First-principles data

At the r2SCAN-D4/SMD//B3LYP-D4 level, attack by H2O2, with retention of its O–O bond, that ruptures the Sc–O bond of a Sc(OH)2(H2O)-OSc(OH)2(H2O) cluster representing Sc2O3 in aqueous medium (+3 explicit H₂O, c(etchant) = 1 mol/L, metal first coordinates the entering group, alternative to the most favorable path found) (remark: this method missed its lab check; the metal has fewer neighbors than in many solids, so may react far more easily than its film; the metal may hold too few waters; ωB97M-V's barriers on metals are below measured ones; forms with a further bridge, which can be much lower, were left out) shows an activation free energy at 25 °C (largest rise from the reactants or any earlier minimum) of 60.0 kJ mol⁻¹.
According to PBE0-D3(BJ)/SMD//B3LYP-D4, the aqueous cleavage of the Sn-O bond of Sn(OH)3-OSn(OH)2CH3 (a cluster model of a tin-oxo resist) by HF with H3O⁺ (pathway with the new ligand coordinating to the metal first, 3 additional explicit waters, preformed etchant complex at 1 mol/L) (remark: this method missed its lab check; the metal has fewer neighbors than in many solids, so may react far more easily than its film; the metal may hold too few waters; ωB97M-V's barriers on metals are below measured ones; forms with a further bridge, which can be much lower, were left out) has an activation free energy at 25 °C (largest rise from the reactants or any earlier minimum) of 41.8 kJ mol⁻¹ and a log10 of the Eyring rate constant per bond (s⁻¹) at 25 °C and 1 M preassociated etchant of 5.5.
At the ωB97M-V/SMD//B3LYP-D4 level, the aqueous-phase hydrolysis of the Si-N linkage by H3O⁺ in the Si(NH2)3-NHCH3 cluster representing SiCN (3 extra explicit H2O, [etchant] = 1 M, associative pathway) (remark: this method missed its lab check; probably overstates the barrier, as another protonated group would leave first; ωB97M-V's Si-N barriers are far below those from measured etch rates) shows an activation free energy at 25 °C (largest rise from the reactants or any earlier minimum) of 41.6 kJ mol⁻¹ and a log10 of the pseudo-first-order Eyring rate constant per bond in s⁻¹ at 25 °C and 1 mol/L etchant of 5.5.
At the r2SCAN-D4/SMD//B3LYP-D4 level, the aqueous cleavage of the Si-O bond of Si(CH3)2(OH)-OSiH3 (a cluster model of a low-k organosilicate) by water (3 further explicit waters, in pure water, an alternative to the lowest path found, associative path) (remark: this method missed its lab check) shows an activation free energy at 25 °C (largest rise from the reactants or any earlier minimum) of 115.5 kJ mol⁻¹.
At the ωB97M-V/SMD//B3LYP-D4 level, Si–Si bond rupture in aqueous medium with NH2O⁻ as the etching species (silicon represented by the cluster Si(SiH3)(OH)2–SiH3) (3 extra explicit H2O, [etchant] = 1 M, associative pathway) (remark: this method missed its lab check) shows an activation free energy at 25 °C (largest rise from the reactants or any earlier minimum) of 32.2 kJ mol⁻¹ and a log10 of the pseudo-first-order Eyring rate constant per bond in s⁻¹ at 25 °C and 1 mol/L etchant of 7.2.
At the LC-ωPBE-D3(BJ)/SMD//B3LYP-D4 level, the aqueous oxidation of the Si-Si bond of SiH(OSiH3)(SiH3)-SiH3 (a cluster model of silicon's native oxide) by peracetic acid (explicit solvation by 3 extra waters, 1 molar etchant, oxidation in more than one elementary step) (remark: this method missed its lab check) shows an activation free energy at 25 °C (largest rise from the reactants or any earlier minimum) of 105.0 kJ mol⁻¹ and a log10 of the pseudo-first-order Eyring rate constant per bond in s⁻¹ at 25 °C and 1 mol/L etchant of -5.6.
At the ωB97M-V/SMD//B3LYP-D4 level, the aqueous cleavage of the Nb-O bond of NbO(OH)2-ONbO(OH)2 (a cluster model of Nb2O5) by water (3 further explicit waters, in pure water, hydrolysis) (remark: this method missed its lab check; the metal has fewer neighbors than in many solids, so may react far more easily than its film; the metal may hold too few waters; ωB97M-V's barriers on metals are below measured ones; forms with a further bridge, which can be much lower, were left out) shows an activation free energy at 25 °C (largest rise from the reactants or any earlier minimum) of 52.9 kJ mol⁻¹ and a log10 k (Eyring, per bond, k in s⁻¹, 25 °C, pure water) of 3.5.
At the ωB97M-V/SMD//B3LYP-D4 level, Si–Si bond oxidation in Si(SiH3)3-SiH3 (Si cluster model) by aqueous HO2⁻ (3 addl. explicit H2O, 1 M etchant, alt. path (not lowest found), stepwise oxidation) (remark: this method missed its lab check; a structure keeps a stray imaginary mode) shows an activation free energy at 25 °C (largest rise from the reactants or any earlier minimum) of 45.7 kJ mol⁻¹.
According to ωB97M-V/SMD//B3LYP-D4, the aqueous cleavage of the Si-C bond of Si(OH)3-C≡CH (a cluster model of a low-k film, as made or after a plasma) by HF2⁻ (3 extra explicit H2O, [etchant] = 1 M, associative pathway) (remark: this method missed its lab check; B3LYP-D4 and ωB97M-V disagree, so the saddle may be misplaced) has an activation free energy at 25 °C (largest rise from the reactants or any earlier minimum) of 54.1 kJ mol⁻¹, a log10 of the pseudo-first-order Eyring rate constant per bond in s⁻¹ at 25 °C and 1 mol/L etchant of 3.3 and a decimal logarithm of the second-order Eyring rate coefficient per bond in dm³ mol⁻¹ s⁻¹ at 25 °C and infinite dilution of 3.3.
According to LC-ωPBE-D3(BJ)/SMD//B3LYP-D4, the Si-O bond-breaking step in wet etching of low-k SiCOH (modeled by the Si(CH3)(OH)2-OSiH3 cluster) by H2SO4 in water (extra explicit H2O: 3, etchant: 1 mol/L, preassociated, mechanism: associative) (remark: this method missed its lab check) has an activation free energy at 25 °C (largest rise from the reactants or any earlier minimum) of 80.3 kJ mol⁻¹ and a log10 of the Eyring rate constant per bond (s⁻¹) at 25 °C and 1 M preassociated etchant of -1.3.
According to ωB97M-V/C-PCM//B3LYP-D4, the aqueous oxidation of the Ge-H bond of GeH(GeH3)2-H (a cluster model of germanium) by H2O2 with F⁻ (3 additional explicit water molecules, 1 M preassociated etchant, single-step oxidation) (remark: this method missed its lab check; B3LYP-D4 and ωB97M-V disagree, so the saddle may be misplaced; probably too high, as this functional overestimates saddles with a long O-O bond; ωB97M-V's barriers for Ge and SiGe are far above those from measured etch rates) has an activation free energy at 25 °C (largest rise from the reactants or any earlier minimum) of 170.2 kJ mol⁻¹ and a log10 of the Eyring rate constant per bond (s⁻¹) at 25 °C and 1 M preassociated etchant of -17.0.
At the LC-ωPBE-D3(BJ)/SMD//B3LYP-D4 level, Si–O bond cleavage in Si(OSiH3)(OH)2-OSiH3 (a cluster model of SiO2) by H3PO4 in aqueous solution (3 extra explicit H2O, [etchant] = 1 M, associative pathway) (remark: this method missed its lab check) shows an activation free energy at 25 °C (largest rise from the reactants or any earlier minimum) of 64.3 kJ mol⁻¹ and a log10 of the pseudo-first-order Eyring rate constant per bond in s⁻¹ at 25 °C and 1 mol/L etchant of 1.5.
According to r2SCAN-D4/SMD//B3LYP-D4, the aqueous cleavage of the Si-Si bond of SiH(OSiH3)(SiH3)-SiH3 (a cluster model of silicon's native oxide) by water (microsolvated by 3 additional waters, in pure water, associative channel, not the lowest located) (remark: this method missed its lab check) has an activation free energy at 25 °C (largest rise from the reactants or any earlier minimum) of 102.7 kJ mol⁻¹.
At the LC-ωPBE-D3(BJ)/SMD//B3LYP-D4 level, the aqueous oxidation of the Si-Si bond of SiH2(OH)-SiH(SiH3)2 (a cluster model of silicon) by peracetic acid (3 further explicit waters, etchant at 1 mol/L, multistep oxidation) (remark: this method missed its lab check) shows an activation free energy at 25 °C (largest rise from the reactants or any earlier minimum) of 99.8 kJ mol⁻¹ and a log10 of the pseudo-first-order Eyring rate constant per bond in s⁻¹ at 25 °C and 1 mol/L etchant of -4.7.
At the r2SCAN-D4/SMD//B3LYP-D4 level, the scission of the Si-N bond of SiF3-N(SiH3)2 (a Si3N4 model cluster) by H2F3⁻ in aqueous solution (3 extra explicit H2O, [etchant] = 1 M, associative pathway) (remark: this method missed its lab check; ωB97M-V's Si-N barriers are far below those from measured etch rates) shows an activation free energy at 25 °C (largest rise from the reactants or any earlier minimum) of 27.8 kJ mol⁻¹ and a log10 of the pseudo-first-order Eyring rate constant per bond in s⁻¹ at 25 °C and 1 mol/L etchant of 7.9.
According to ωB97M-V/SMD//B3LYP-D4, the NH3-aided aqueous reaction of water with the In2O3 model cluster In(OH)2(H2O)-OIn(OH)2(H2O) that breaks the In–O bond (3 additional explicit water molecules, 1 M etchant, hydrolysis) (remark: this method missed its lab check; the metal has fewer neighbors than in many solids, so may react far more easily than its film; the metal may hold too few waters; ωB97M-V's barriers on metals are below measured ones; forms with a further bridge, which can be much lower, were left out) has an activation free energy at 25 °C (largest rise from the reactants or any earlier minimum) of 37.8 kJ mol⁻¹ and a log10 of the pseudo-first-order Eyring rate constant per bond in s⁻¹ at 25 °C and 1 mol/L etchant of 6.2.
At the ωB97M-V/C-PCM//B3LYP-D4 level, the aqueous cleavage of the Si-O bond of Si(OH)2-O in the ring Si(OH)2O(SiH2O) (a cluster model of strained SiO2) by HF with H3O⁺ (3 additional explicit water molecules, 1 M preassociated etchant, alternative associative pathway, not the lowest path found) (remark: this method missed its lab check; a structure keeps a stray imaginary mode) shows an activation free energy at 25 °C (largest rise from the reactants or any earlier minimum) of 46.9 kJ mol⁻¹.
According to DLPNO-CCSD(T)/CBS//B3LYP-D4 plus ωB97M-V/SMD solvation, the aqueous cleavage of the Si-O bond of Si(OH)2(O⁻)-OSiH3 (a cluster model of SiO2 in an alkali) by OH⁻ (3 extra explicit H2O, [etchant] = 1 M, associative pathway) (remark: this method missed its lab check; continuum solvation is poor at so high a charge) has an activation free energy at 25 °C (largest rise from the reactants or any earlier minimum) of 61.3 kJ mol⁻¹ and a log10 of the pseudo-first-order Eyring rate constant per bond in s⁻¹ at 25 °C and 1 mol/L etchant of 2.1.
According to ωB97M-V/SMD//B3LYP-D4, F⁻-mediated splitting of Si(NH2)3-CH2SiH3 (SiCN model cluster) at its Si–C bond under aqueous conditions (3 extra explicit H2O, [etchant] = 1 M, associative pathway) (remark: this method missed its lab check) has an activation free energy at 25 °C (largest rise from the reactants or any earlier minimum) of 144.9 kJ mol⁻¹, a log10 of the pseudo-first-order Eyring rate constant per bond in s⁻¹ at 25 °C and 1 mol/L etchant of -12.6 and a decimal logarithm of the second-order Eyring rate coefficient per bond in dm³ mol⁻¹ s⁻¹ at 25 °C and infinite dilution of -12.6.
According to ωB97M-V/SMD//B3LYP-D4, the aqueous cleavage of the Ti-O bond of Ti(OH)3-OTi(OH)3 (a cluster model of TiO2) by Cl⁻ (3 further explicit waters, etchant at 1 mol/L, an alternative to the lowest path found, a path on which the metal first binds the new group) (remark: this method missed its lab check; the metal has fewer neighbors than in many solids, so may react far more easily than its film; the metal may hold too few waters; ωB97M-V's barriers on metals are below measured ones; forms with a further bridge, which can be much lower, were left out) has an activation free energy at 25 °C (largest rise from the reactants or any earlier minimum) of 61.7 kJ mol⁻¹.
According to r2SCAN-D4/SMD//B3LYP-D4, Si–N bond rupture upon HF attack on the silicon nitride model compound Si(NH2)3-N(SiH3)2 in aqueous media (3 additional explicit water molecules, 1 M etchant, associative pathway, not the lowest path found) (remark: this method missed its lab check; ωB97M-V's Si-N barriers are far below those from measured etch rates) has an activation free energy at 25 °C (largest rise from the reactants or any earlier minimum) of 74.0 kJ mol⁻¹.
At the PBE0-D3(BJ)/SMD//B3LYP-D4 level, the aqueous cleavage of the Si-N bond of Si(NH2)2(OH)-N(SiH3)2 (a cluster model of silicon nitride) by acid hydrolysis with H3O⁺ (3 further explicit waters, etchant at 1 mol/L, associative path) (remark: this method missed its lab check; probably overstates the barrier, as another protonated group would leave first; ωB97M-V's Si-N barriers are far below those from measured etch rates) shows an activation free energy at 25 °C (largest rise from the reactants or any earlier minimum) of 68.5 kJ mol⁻¹ and a log10 of the pseudo-first-order Eyring rate constant per bond in s⁻¹ at 25 °C and 1 mol/L etchant of 0.8.
According to DLPNO-CCSD(T)/CBS//B3LYP-D4 plus ωB97M-V/SMD solvation, the aqueous oxidation of the Si-C bond of Si(OH)3-CH3 (a cluster model of a low-k organosilicate) by H2O2 with F⁻ (3 further explicit waters, etchant at 1 mol/L, its parts already together, multistep oxidation) (remark: this method missed its lab check) has an activation free energy at 25 °C (largest rise from the reactants or any earlier minimum) of 147.3 kJ mol⁻¹ and a log10 of the Eyring rate constant per bond (s⁻¹) at 25 °C and 1 M preassociated etchant of -13.0.
At the LC-ωPBE-D3(BJ)/SMD//B3LYP-D4 level, the aqueous cleavage of the Hf-O bond of Hf(OH)3-OY(OH)2(H2O) (a cluster model of doped or mixed HfO2) by water (3 further explicit waters, in pure water, hydrolysis) (remark: this method missed its lab check; the metal has fewer neighbors than in many solids, so may react far more easily than its film; the metal may hold too few waters; ωB97M-V's barriers on metals are below measured ones; forms with a further bridge, which can be much lower, were left out) shows an activation free energy at 25 °C (largest rise from the reactants or any earlier minimum) of 60.9 kJ mol⁻¹ and a log10 k (Eyring, per bond, k in s⁻¹, 25 °C, pure water) of 2.1.
At the r2SCAN-D4/SMD//B3LYP-D4 level, Si–N bond cleavage in Si(CH3)(NH2)2-NHSiH3 (a cluster model of SiCN) by H3PO4 in aqueous solution (3 additional explicit water molecules, 1 M etchant, associative pathway, not the lowest path found) (remark: this method missed its lab check; ωB97M-V's Si-N barriers are far below those from measured etch rates) shows an activation free energy at 25 °C (largest rise from the reactants or any earlier minimum) of 58.4 kJ mol⁻¹.
According to ωB97M-V/C-PCM//B3LYP-D4, the aqueous cleavage of the Si-N bond of SiCl(OH)2-NHSiH3 (a cluster model of nitride with leftover Cl) by acid hydrolysis with H3O⁺ (3 extra explicit H2O, [etchant] = 1 M, associative pathway) (remark: this method missed its lab check; ωB97M-V's Si-N barriers are far below those from measured etch rates) has an activation free energy at 25 °C (largest rise from the reactants or any earlier minimum) of 49.8 kJ mol⁻¹ and a log10 of the pseudo-first-order Eyring rate constant per bond in s⁻¹ at 25 °C and 1 mol/L etchant of 4.1.
At the ωB97M-V/C-PCM//B3LYP-D4 level, aqueous Si–O bond cleavage by H2O, assisted by H2SO4, in the low-k organosilicate model cluster Si(OSiH3)2(CH3)-OSiH3 (3 additional explicit water molecules, 1 M preassociated etchant, alternative associative pathway, not the lowest path found) (remark: this method missed its lab check) shows an activation free energy at 25 °C (largest rise from the reactants or any earlier minimum) of 94.2 kJ mol⁻¹.
At the ωB97M-V/C-PCM//B3LYP-D4 level, the scission of the Si-N bond of Si(NH2)2F-NHSiH3 (a Si3N4 model cluster) by HF2⁻ in aqueous solution (no further explicit waters, etchant at 1 mol/L, associative path) (remark: this method missed its lab check; probably overstates the barrier, as another protonated group would leave first; with so few waters the separated reactants lie too high, so the etchant seems too reactive; ωB97M-V's Si-N barriers are far below those from measured etch rates) shows a free energy of activation ΔG_act (25 °C, max. rise from reactants or any prior minimum, even off-path) of 46.4 kJ mol⁻¹ and a log10 of the pseudo-first-order Eyring rate constant per bond in s⁻¹ at 25 °C and 1 mol/L etchant of 4.7.
At the LC-ωPBE-D3(BJ)/SMD//B3LYP-D4 level, the aqueous-phase hydrolysis of the In-As linkage by H3O⁺ in the InCl2(H2O)-AsH2 cluster representing InAs (3 additional explicit water molecules, 1 M etchant, hydrolysis) (remark: this method missed its lab check; the metal has fewer neighbors than in many solids, so may react far more easily than its film; the metal may hold too few waters; ωB97M-V's barriers on metals are below measured ones) shows an activation free energy at 25 °C (largest rise from the reactants or any earlier minimum) of 60.6 kJ mol⁻¹ and a log10 of the pseudo-first-order Eyring rate constant per bond in s⁻¹ at 25 °C and 1 mol/L etchant of 2.2.
At the ωB97M-V/C-PCM//B3LYP-D4 level, Ge-O bond breaking by HF(aq) in a cluster model of germanium (GeH2(GeH3)-OH) (3 extra explicit H2O, [etchant] = 1 M, associative pathway) (remark: this method missed its lab check) shows an activation free energy at 25 °C (largest rise from the reactants or any earlier minimum) of 72.8 kJ mol⁻¹ and a log10 of the pseudo-first-order Eyring rate constant per bond in s⁻¹ at 25 °C and 1 mol/L etchant of 0.0.
At the r2SCAN-D4/SMD//B3LYP-D4 level, the aqueous cleavage of the Si-H bond of Si(SiH3)F2-H (a cluster model of silicon) by water (3 further explicit waters, in pure water, associative path) (remark: this method missed its lab check) shows an activation free energy at 25 °C (largest rise from the reactants or any earlier minimum) of 38.8 kJ mol⁻¹ and a log10 k (Eyring, per bond, k in s⁻¹, 25 °C, pure water) of 6.0.
According to LC-ωPBE-D3(BJ)/SMD//B3LYP-D4, neutral aqueous hydrolysis of Si(OH)3–OSiH3 (a cluster mimicking SiO2) at the Si–O bond (microsolvated by 2 additional waters, in pure water, associative channel, not the lowest located) (remark: this method missed its lab check) has an activation free energy at 25 °C (largest rise from the reactants or any earlier minimum) of 96.3 kJ mol⁻¹.